| Formula | Symmetry | System | Method | Remark | Result |
|---|---|---|---|---|---|
| tetragonal ZrGeTe | P4/nmm | r2SCAN-relaxed structure | r²SCAN + Boltzmann transport with a constant mean free path | this method missed its lab check; so anisotropic that a polycrystal's value can lie far from the mean | normal Hall coefficient at 295 K (low field along a, negative for n-type conduction) -19.9 ×10⁻¹⁰ m³/C; low-field ordinary Hall coefficient RH at 295 K for B ∥ c 1.66 ×10⁻¹⁰ m³/C; direction-averaged initial slope dρ_H/dB of the ordinary Hall resistivity at 295 K (negative if electron-like) -12.7 ×10⁻¹⁰ m³/C |
| RuH2(PF3)4 adsorbed on Ru/Si-terminated CsCl-type RuSi(110) | - | - | r²SCAN+rVV10//rev-vdW-DF2 | the same calculation in rev-vdW-DF2 missed its lab check | energy of adsorption (negative = exothermic) -1.14 eV; reaction energy to form it from solid ruthenium and gaseous HF, PH3 and H2 -9.92 eV |
| CH2CHCH2 adsorbed on the Co/Si-terminated CoSi(100) surface | - | - | rev-vdW-DF2 | this method missed its lab check | energy of formation from CH4(g) and H2(g) 1.83 eV |
| threefold-coordinated Ga with a dangling bond, bonded to two As and one O, near the interface of Al2O3 on the Ga-terminated GaAs(001) surface | - | 0.5 Å into the GaAs from interface 2, the lower cation-terminated (001) face of GaAs against Al2O3, total charge 0, reaction: Ga-H → bare Ga + H on a nearby anion | RPBE | one path at one site in one model; not checked against measurements | forward barrier height 1.37 eV; reverse activation energy 0.17 eV; ΔE_rxn 1.20 eV |
| bare α-quartz SiO2(0001), closed by siloxane bridges | - | band of the rock of CH3 bonded to C (mixed with the N-C stretch of CH3 bonded to N; C-C stretch of CH3 bonded to C; the 2nd highest in wavenumber of 4 such; one mode per cell) at the reacting site after the step Hf(NEtMe)4 → Hf(NEtMe)3* + NEtMe*, cell covering 1.4 square nanometres | r²SCAN+rVV10 | not checked against measurements; the product may have lower forms | infrared intensity I⊥ (per cell, field perpendicular to the surface plane) 16 km/mol |
| orthorhombic BaRu2Ge2 | Fddd | axes labelled in order of increasing length, a to c | DFT (r2SCAN) | - | unit-cell edge length a 6.483 Å; lattice parameter b 10.572 Å; unit-cell edge length c 12.608 Å |
| formation of surface-bound EtCp and one O adatom from the adsorbed ring species cyclo[C(CH2CH3)CHCH(O)CHCH] on Ru(10-11) | - | - | rev-vdW-DF2 | not checked against measurements | surface reaction energy ΔE, each adsorbate in its own cell -1.22 eV |
| Ge(111) with one Cl on each top Ge atom | - | etch step (*Ge)3GeCl + H(g) → (*Ge)2GeHCl + *Ge• (H• breaking the Ge-Ge back bond), simulation cell with a 1.25 nm² cross-section parallel to the surface | transition-state theory on rev-vdW-DF2//r²SCAN+rVV10 | r2SCAN+rVV10 missed its lab check on barriers; semilocal DFT tends to lower or remove radicals' barriers; the saddle may be that of another motion | log10 of the rate of passing over the activation barrier in s⁻¹ per available site, gas reactant at 1 Torr, 25 °C 3.5; log10 of the rate of passing over the activation barrier in s⁻¹ per available site, gas reactant at 1 Torr, 250 °C 4.2; log10 of the rate of passing over the activation barrier in s⁻¹ per available site, gas reactant at 1 Torr, 600 °C 4.6 |
| hydrolytic cleavage of the gallium–arsenic bond of the GaAs model compound GaCl2(H2O)-AsH2 by H3O⁺ in aqueous acid | - | hydrolysis in 1 M etchant with 3 extra explicit solvent waters | ωB97M-V/C-PCM//B3LYP-D4 | this method missed its lab check; in ωB97M-V/SMD it lies below a neighboring minimum, so is no barrier from that side; includes the metal's uptake of water; the metal may hold too few waters | free energy of the second transition state (Ga–As bond breaking) relative to the isolated reactants at 25 °C 31.8 kJ/mol |
| lone molybdenum atom on a free-standing one-layer h-BN membrane with a 21.8° pentagon/heptagon tilt grain boundary of the B-B bonded type | - | initial adsorption site, atom arriving from below | r²SCAN+rVV10 | - | Bader effective charge of Mo, positive for electron loss 0.21 e; Hirshfeld magnetic moment of Mo 5.32 μB; net spin moment 6 μB; nearest-neighbour Mo–B distance 2.65 Å |
| gas-phase reaction Y(mmp)3 → Y(mmp)2 + mmp | - | mmp: 1-methoxy-2-methyl-2-propoxo | a collision-limit estimate on ωB97M(2)//PBE0-D3(BJ) | not checked against measurements; the functionals disagree widely | log10 k∞ (s⁻¹), upper bound, 200 °C -39.2; log10 k∞ (s⁻¹), upper bound, 300 °C -28.6; log10 k∞ (s⁻¹), upper bound, 400 °C -21.2 |
| amorphous InGaZnO4 of low density (5.53 g/cm³) | - | In atom (neighbours O at 2.05, 2.13, 2.16, 2.17 and 2.31 Å; nearest metal Ga at 3.10 Å; 2.26 Å from the defect) at an O vacancy (charge +2; the missing O was bonded to 2 In and 2 Ga; nearest metals In at 2.3 Å, Ga at 2.5 Å, In at 2.6 Å, Ga at 3.0 Å and Ga at 3.3 Å) | DFT (r2SCAN) | such values missed their lab check, which had only other elements; a learned potential made the glass | indium-115 quadrupolar coupling C_Q 269 MHz; η (EFG) 0.31 |
| 2H-aluminum nitride | - | migration of the hafnium interstitial, path: the lowest for long-range travel within one plane, charge +2 | DFT (r2SCAN) | a rival form or path lies close; not checked against measurements | pressure derivative of the migration barrier, dE_m/dP -0.2 Å³; rate of change of the diffusion barrier with equibiaxial tensile strain in the (001) plane -83 meV/%; smallest signed change in migration barrier per unit tensile strain over all orientations, uniaxial stress along [100] -78 meV/%; max. dE_m/dε over orientations (uniaxial stress ∥ [100], tensile ε > 0) 42 meV/% |
| pseudomorphic tantalum on TiN(111) with a complete oxygen monolayer in the next nitrogen sites | - | 3-monolayer film | r²SCAN+rVV10 | an idealized termination | work function Φ 5.02 eV; shortest distance between the first layer and substrate O atoms 2.26 Å; atoms-in-molecules (AIM) charge per atom of the first layer 0.56 e; absolute value of the Hirshfeld-projected spin moment per atom, top layer 0.23 μB; top-layer d-band center, εd − EF 1.25 eV |
| gas-phase dissociative ionization e⁻ + CF3C≡CH → CF3 + C2H⁺ + 2 e⁻ | - | parent molecule: 3,3,3-trifluoropropyne | r²SCAN-D4//ωB97X-D3(BJ) | - | reaction threshold energy from thermochemistry at 0 K 16.44 eV |
| bixbyite indium(III) oxide | - | Cu_In, 6-coordinate In site, mean In–O bond length 2.18 Å, spin-only moments 3 μB (charge +1) and 2 μB (charge 0) | HISS | the spin is unsure; the host itself traps this carrier about as well; this method missed its lab check | (+/0) defect level above the top of the valence band 0.80 eV; (+/0) defect level below the bottom of the conduction band 2.75 eV |
| interstitial B at the coincidence interface of C54 TiSi2(001) with Ta-terminated WC-type TaN(0001) | - | one solute atom per 1.38 nm², matched at 7:19 surface cells, rotated by 4.2°, TaN strained by -1.2% and -1.8%, with a the shortest axis and c the longest | DFT (r2SCAN) | not checked against measurements; an idealized interface, with no sites tried inside the TaN; the host has moments that may be an artifact; the conductor would break within itself first | E_seg^FS, interstitial solute from bulk TiSi2 to the TiSi2 fracture surface (negative = bound) -1.11 eV |
| SnO2:Nb (P42/mnm, 6.25% of the Sn sublattice, [Nb] = 1.7×10²¹ cm⁻³) | - | neutral dopants in a periodic supercell, undoped r2SCAN lattice parameters, without SOC | LAK on r²SCAN geometries | not checked against measurements; dopant states pin the Fermi level, so the carrier count is an estimate | EF − EC (rigid-band approximation, undoped host at the same electron concentration) 0.344 eV; DOS(EF) of the pristine host under equivalent rigid-band electron doping 5.7e+20 per eV per cm³ |
| pristine Cu(111) | - | reaction SiH2(NEt2)2 → C8H21N2Si* + H* (by C-H scission; SiH2(NEt2)2 = bis(diethylamino)silane), cell footprint 1.48 nm² | optB88-vdW//r²SCAN+rVV10 | not checked against measurements | reaction energy to the adsorbed products, relative to the separated reactants -0.37 eV |
| CH2N_ads → HCN_ads + H_ads on silicon-terminated TiSi2(111) with the C54 structure | - | - | optB88-vdW//rev-vdW-DF2 | not checked against measurements | surface reaction energy ΔE, each adsorbate in its own cell 0.05 eV |
| Pca2₁ ZrO2 with 3.12% Mg on cation sites, compensated by vacancies on 1.56% of O sites | - | (001) film, equibiaxial strain 0%, one SQS realization, cell contents Zr31MgO63 | HSE06 on r²SCAN+rVV10 geometries | not checked against measurements | calculated E_gap (counting any defect levels) 5.14 eV |
| SiO2 (nitrided) on SiC (4H polytype, polar planes) | - | C atom (bonded to 3 Si at 1.81 to 1.85 Å; 1.6 Å from the defect's centre; 0.9 Å into the 4H-SiC from the interface at the C face (000-1) of 4H-SiC) at interstitial H (charge -1; 0.7 Å into the amorphous SiO2 from the interface at the C face (000-1) of 4H-SiC) in a stack | r²SCAN ΔSCF on HSE06 geometries | atoms' shifts narrowly missed their lab check; one small model of the interface; the H stays a proton, with its electrons on the stack's own atoms | C 1s BE shift vs. the same atom without the defect -3.78 eV |
| oxygen interstitial (O_i) in a-In-Ga-Zn-O with In:Ga:Zn = 1:1:2 | - | Fermi energy at EC, chemical potential set by ½O2 | HISS | a learned potential made the glass; not checked against measurements, and a related check on crystals missed | site-to-site variation (standard deviation) of ΔHf for the defect with charge 0 0.22 eV; site-to-site variation (standard deviation) of ΔHf for the defect with charge -2 0.49 eV |
| monoclinic zirconium dioxide | - | Hg_Zr, total magnetic moment 0 μB for q = +2 and 1 μB for q = +1 | DFT (r2SCAN) | - | generalized coordinate change ΔQ, charge states +2/+1 2.49 amu^½ Å; largest single-atom relaxation between charge states +2 and +1 0.14 Å |